First-principles data

With r2SCAN, we obtain for Cl incorporated on the O sublattice (ClO) (site 2 of 7) in orthorhombic Mg₄Zn₃O₇ in Imm2, No. 44 (x_Cl = 7.14%) a cell parameter a of 3.091 Å, a cell length b of 4.191 Å, a unit-cell edge length c of 22.33 Å, an average distance from the impurity site to the 6 nearest atoms of 2.584 Å and an atomic volume change ΔΩ/Ω0 of 9.004 %.